Computed values

HSE06 run on Sc2SbAsO6 (R3m) finished: lattice parameter a = 5.794 Å, lattice parameter c = 15.18 Å, density = 4.320 g/cc, mean NN distance = 1.923 Å, minimum first-shell coordination distance d_min of Sb = 1.987 Å, longest Sb–neighbour distance in the first coordination sphere = 1.987 Å
r2SCAN+D3(BJ) run on H2SeCl (P1), at 2 GPa finished: theoretical smallest valence-to-conduction band gap at the same k-point = 3.069 eV
r2SCAN+D3(BJ)-ATM run on LaAuInGe2 (I-4m2) finished: electronic density of states near the Fermi level (within about 0.2 eV) = 0.337 states/eV per atom
PBEsol run on Na4RaP2 (R-3m), -3% uniaxial strain along [1-100], other dimensions held finished: min. optical phonon freq. at Γ (imag. as negative) = 55.89 cm^-1
PBEsol run on pyrite-type cobalt phosphosulfide finished: mean clamped-ion dielectric constant = 20.63, n_avg (long-wavelength limit, mean over directions) = 4.542, extraordinary minus ordinary refractive index = 0.000
SevenNet-l3i5 (machine-learned potential) run on BaCaF2 (C2/m) finished: atomic volume = 26.0 Å³ per atom
r²SCAN run on CuAu-I ordered InGaAs2 (P-4m2), +3% uniaxial strain along [001] finished: E(ε) − E(0) = 4.964 meV/atom, tension-positive uniaxial stress = 2.147 GPa
MACE-MPA-0 (machine-learned potential) run on TiMoSi4C6 (Pmm2) finished: G_VRH = 84.28 GPa, isotropic Young's modulus in the Voigt–Reuss–Hill (VRH) scheme = 219.8 GPa, Hill-averaged Poisson ratio = 0.304, polycrystalline longitudinal sound velocity = 8.607 km/s, shear sound speed (polycrystalline) = 4.568 km/s, θD from elastic constants = 678.4 K
r²SCAN run on Hf2GaAs3 (P-4m2) finished: bulk resistivity at room temperature = 29.7 uOhm cm
r²SCAN run on NaAgMgSiTe4 (I-4) (remark: doubtful) finished: directionally averaged hole effective mass (harmonic mean) = 0.700 m_0
LDA run on TaHfWMo (F-43m) finished: electronic density of states near the Fermi level (within about 0.2 eV) = 1.064 states/eV per atom, mean carrier speed at the Fermi energy = 5.866 10⁵ m/s
rev-vdW-DF2 run on BTeF (R3m) finished: second-order elastic constant C33 = 23.43 GPa, second-order elastic constant C44 = 6.76 GPa, Hill-averaged Poisson ratio = 0.198
MACE-MPA-0 (machine-learned potential) run on La2AlGa (Amm2), on the lattice of La2AlSi finished: min. optical phonon freq. at Γ (imag. as negative) = 56.39 cm^-1
PBEsol run on In3AlP3As (Pmm2) finished: atomic volume = 24.7 Å³ per atom
rev-vdW-DF2 run on TaRh2Zn (Pmmm) finished: electronic density of states near the Fermi level (within about 0.2 eV) = 0.517 states/eV per atom, mean carrier speed at the Fermi energy = 4.693 10⁵ m/s
HSE06 run on Ga3AlN3P (R3m) finished: theoretical Eg = 0.95 eV